DFT results

Q: What does PET-OMat-S (machine-learned potential) give for Ca2Ir2Ni in Immm (remark: without LO-TO splitting)?
A: The highest Γ-point phonon frequency is 237 1/cm.

Q: What does DFT-PBEsol give for Ti4BiN2S in P-6m2 (remark: without LO-TO splitting)?
A: The highest Γ-point phonon frequency is 581 1/cm.

Q: What does SevenNet-0 (machine-learned potential) give for Cs3AgF4 in Immm (remark: without LO-TO splitting)?
A: The highest Γ-point phonon frequency is 284 1/cm.

Task: estimate the PET-OMat-S (machine-learned potential) result for ordered Hf0.5Zr0.5N in P6_3/mmc (remark: without LO-TO splitting).
Answer: highest Γ-point phonon frequency 555 1/cm

Q: What does DFT-PBEsol give for PtAu5Cu6 in Immm (remark: without LO-TO splitting)?
A: The highest Γ-point phonon frequency is 211 1/cm.

Q: What does DFT-PBEsol give for CaIrSn in P4/nmm (remark: without LO-TO splitting)?
A: The highest Γ-point phonon frequency is 209 1/cm.

Q: What does DFT-PBEsol give for Ti5NbCo6 in Immm (remark: without LO-TO splitting)?
A: The highest Γ-point phonon frequency is 323 1/cm.

Q: What does DFT-PBEsol give for SrCoSeO6 in P312 (remark: without LO-TO splitting)?
A: The highest Γ-point phonon frequency is 704 1/cm.

Task: estimate the DFT-PBEsol result for KIn2ClBr2 in I4/mmm (remark: without LO-TO splitting).
Answer: highest Γ-point phonon frequency 130 1/cm

Task: estimate the DFT-PBEsol result for ordered LaP0.5As0.5 in P4/mmm (remark: without LO-TO splitting).
Answer: highest Γ-point phonon frequency 190 1/cm

Q: What does DFT-PBEsol give for ZrWO4 in I41/amd (remark: without LO-TO splitting)?
A: The highest Γ-point phonon frequency is 612 1/cm.

Q: What does DFT-PBEsol give for La2GaTe in Cmcm (remark: without LO-TO splitting)?
A: The highest Γ-point phonon frequency is 161 1/cm.

Task: estimate the DFT-PBEsol result for Ca2ZnGa6 in C2/m (remark: without LO-TO splitting).
Answer: highest Γ-point phonon frequency 219 1/cm

Task: estimate the DFT-PBEsol result for Sc4Ag2CuAl in R-3m (remark: without LO-TO splitting).
Answer: highest Γ-point phonon frequency 283 1/cm

Task: estimate the PET-OMat-S (machine-learned potential) result for ordered Cd0.25Zn0.75Se0.5Te0.5 in R3m (remark: without LO-TO splitting).
Answer: highest Γ-point phonon frequency 211 1/cm

Q: What does PET-OMat-S (machine-learned potential) give for Rh2Cu5 in C2/c (remark: without LO-TO splitting)?
A: The highest Γ-point phonon frequency is 252 1/cm.